Computed values

Task: estimate the DFT (r2SCAN) result for Si-site Be neighboring an interstitial O atom (Be_Si–O_i) in 4H-carborundum (P6_3mc) (4H polytype, charge -1, Cs symmetry, local vibrational mode: the highest of 4, mainly a stretch of C-O).
Answer: fractional contribution to the mode kinetic energy from a C neighbour 1.36 Å away from the O of the defect 0.58, mode kinetic energy fraction on the defect O 0.40 and vibration angle of the defect's O atom with respect to the c-axis 47 deg

Q: What does DFT (r2SCAN) give for Ga-site Be neighboring N-site P (Be_Ga–P_N) in wurtzite gallium mononitride (P6_3mc) (charge +1, C1 symmetry, local vibrational mode: the highest of 8)?
A: The mode kinetic energy fraction on the defect Be is 0.58, the KE(N)/KE(mode) for N at 1.68 Å from defect Be (higher ratio of 2 such atoms) is 0.18, the mode kinetic energy fraction on N at 1.68 Å from the defect Be atom (lower value of 2 such neighbors) is 0.15 and the vibration angle of the defect's Be atom with respect to the c-axis is 37 deg.